Calculated properties

Formula	Symmetry	System	Method	Result
calcium niobium nickel arsenide (Ca2NbNi3As4)	C222, No. 21	P on the As site (PAs) (site 3 of 3), 1 in every 12 substituted	optB88-vdW	density of electronic states g(E) within roughly 0.4 eV on either side of the Fermi level 0.496 states/eV per atom
Cr-Ir compound CrIr	P-6m2, No. 187	(11-20)-oriented surface, 12.0 Å slab	LDA	work function φ 4.98 eV
copper phosphide (CuP4)	P2_1/c, No. 14	(010)-oriented surface, 9.7 Å slab	r²SCAN+D3(BJ)-ATM	surface energy 0.81 J/m2
ordered InTe0.25S0.75	Pm, No. 6	-	r²SCAN+D3(BJ)-ATM	formation energy per atom -0.64 eV/atom